| crystal | symmetry | method | formation energy [eV per atom] | experimental value |
|---|---|---|---|---|
| monoclinic ordered Ba0.75Sr0.25B2O4 | P2 | r2SCAN+rVV10 | -2.92 | - |
| EuScReH6 | F-43m | r2SCAN | -0.53 | - |
| tetragonal SnZnTl2Se4 | I-42m | HSEsol | -0.53 | - |
| monoclinic VCdTlO4 | Cc | LDA | -1.87 | - |
| cubic Ti4Mn3NaO12 | Im-3 | r2SCAN | -2.80 | - |
| tetragonal CdTl2Br4 | P4_2/mcm | r2SCAN | -0.98 | - |
| monoclinic LiBO2 | P2_1 | r2SCAN+rVV10 | -2.57 | LiBO2 (P21/c): formation enthalpy -246.7 kcal/mol (298 K) |
| hexagonal ScTlS2 | P6_3/mmc | r2SCAN+rVV10 | -1.61 | - |
| antiperovskite Ca3SbN | - | PBE | -1.10 | - |
| hexagonal Li7AsTe2 | P6_3/mmc | r2SCAN+rVV10 | -1.01 | - |
| KCl3 | P4/mmm | r2SCAN | -1.15 | - |
| tetragonal Al4Sr | I4/mmm | r2SCAN | -0.26 | - |